First-principles data

ordered ZrCuSi0.75Ge0.25As in I-42m | SOGGA | energy of mixing from ZrCuGeAs and ZrCuSiAs in the P4/nmm structure: 1.270 meV/atom